According to r²SCAN+rVV10, a freestanding (001)-oriented film of θ-phase Al2O3 (C2/m, 6 cation layers thick) (indexed on a 11.8 × 2.9 × 5.6 Å cell, 2×1 cell, with 2 H2O taken up on each face per 34 Å² cell) (remark: not checked against measurements) has a surface stress along the 5.81 Å cell edge (tensile positive) of -0.99 N/m, a surface stress f_⊥ (perpendicular to the 5.81 Å cell edge, positive for tension) of -0.58 N/m and an absolute value of the shear surface stress τ_xy with x parallel to the 5.81 Å lattice vector of 0.25 N/m.